Compound; Case; Method; Remark; Result
hydroxylated (0001) surface of α-Al2O3 with a bridging OH density of 15.3 nm⁻²; "surface O atom (bonded to 2 Al, and to Al of the adsorbate; accepting an H bond from O; level with the adsorbate-free surface's top heavy atom) beside the adsorbed product of the step O-H* + AlMe3 → O-AlMe2* + CH4, surface coverage 0.73 nm⁻²"; HSE06 ΔSCF on r²SCAN+rVV10 geometries; "its lab check passed, but had no case like this; the product may have lower forms"; "O 1s core ionization energy (relative to the vacuum level of the surface with no adsorbate, calibrated using one experimental peak) 533.71 eV; binding energy offset of the oxygen 1s photoemission peak from the substrate's own peak -0.45 eV"
otherwise H-covered Si(001)-2×1; "band of the scissor of GeH2 bonded to two Si (one mode per cell) at the reacting site before the step Cl* + H* → HCl(g) (with one atom from each of two neighbouring top atoms that aren't dimerised (SiH-Cl and GeH-H); each site atom also has an outer H), 2.4 nm² cell"; r²SCAN+rVV10; "not checked against measurements; this method's intensities are noisy on Si and Ge, and weak ones by twofold or more"; IR intensity per cell from the dynamic dipole normal to the surface 14 km/mol